Computed values

At the rev-vdW-DF2 level, a nanosheet of BiSb3S2Te4 (space group Pm, monoclinic) (layer count 1) (remark: doubtful) shows a CBM depth below vacuum of 4.51 eV.

At the r2SCAN+D3(BJ)-ATM level, a (11-20)-oriented Ba4N2HBr surface (space group R-3m, rhombohedral) (6.0 Å slab) shows a CBM depth below vacuum of 1.26 eV.

At the PBEsol level, the (11-20) surface of HgZn2S3 (space group R3m) (3.9 Å film) shows a CBM depth below vacuum of 3.75 eV.

According to PBEsol+D3, a (110)-oriented ordered MgS0.5Se0.5 surface (space group I-42d, tetragonal) (10.2 Å slab) has a CBM depth below vacuum of 3.13 eV.

According to r2SCAN, a (001)-oriented PdSr2O3 surface (space group Immm, orthorhombic) (12.7 Å slab) has a CBM depth below vacuum of 2.33 eV.

At the HSEsol level, a (001)-oriented ZnRbI3 surface (space group C2/m, monoclinic) (11.7 Å slab) shows a CBM depth below vacuum of 2.26 eV.

According to PBEsol, a (010)-oriented PdBaCl4 surface (space group Pbcn, orthorhombic) (12.4 Å slab) has a CBM depth below vacuum of 4.19 eV.

According to rVV10, a nanosheet of ordered PtSe1.8Te0.2 (space group Cm, monoclinic) (2 ML) (remark: doubtful) has a CBM depth below vacuum of 4.94 eV.

At the r2SCAN level, a nanosheet of CaGe2As2 (space group R-3m, rhombohedral) (layer count 1) shows a CBM depth below vacuum of 3.62 eV.

At the r2SCAN+D3(BJ) level, a nanosheet of Bi5SbS4Te5 (space group Cm, monoclinic) (2 ML) (remark: doubtful) shows a CBM depth below vacuum of 4.64 eV.

At the HISS level, a nanosheet of Sn2CaS5 (space group Pmmn, orthorhombic) (2 ML) shows a CBM depth below vacuum of 4.61 eV.

According to r2SCAN, the (100) surface of Fr5Br4I (space group Immm) (7.9 Å film) has a CBM depth below vacuum of 1.51 eV.

At the HISS level, a (100)-oriented GdCsTe4 surface (space group P4/nbm, tetragonal) (13.5 Å slab) shows a CBM depth below vacuum of 3.32 eV.

At the SG4 level, a (100)-oriented Sn4PbSe5 surface (space group C2/m, monoclinic) (6.1 Å slab) (remark: doubtful: the cells may differ in a second way, such as a distortion that only some of them made, so their differences needn't come from the stated change) shows a CBM depth below vacuum of 4.05 eV.

According to WC, a (100)-oriented ST12 germanium surface (film thickness: 14.8 Å, termination: H) has a CBM depth below vacuum of 3.92 eV.

At the r2SCAN level, a (11-20)-oriented IrMgRbCl6 surface (space group P312, trigonal) (12.5 Å slab) shows a CBM depth below vacuum of 5.16 eV.